LAK on r2SCAN geometries predicts that an In atom (bonded to 5 O; 3.35 Å from the defect) at an O vacancy (charge +2; the missing O was bonded to 2 Ga and 1 Zn; nearest metals Ga at 1.7 Å, Zn at 1.9 Å, Ga at 1.9 Å, Zn at 3.3 Å and In at 3.3 Å) in In-Ga-Zn oxide (amorphous, 1:1:2 metal atomic ratio) (remark: such values missed their lab check, which had only other elements; a learned potential made the glass; the structure isn't a minimum in HSE06; includes a lasting rearrangement of the glass) has a QCC C_Q for In-115 of -391 MHz.
r2SCAN with semicore states predicts that an In atom (bonded to 5 O at 2.01 to 2.28 Å) in glassy InGaZnO₄ (defect-free, quenched sample 2) (remark: such values missed their lab check, which had only other elements; a learned potential made the glass; the sign means little, as η is near 1) has a QCC C_Q for In-115 of -226 MHz.